DFT results

Au1 Ga1 Se2 (101) (P42/m), 4.4 Å film | LDA | EA: 3.8 eV
Se4 Sn3 (110) (C2/m), 3.8 Å film | r2SCAN | EA: 4.6 eV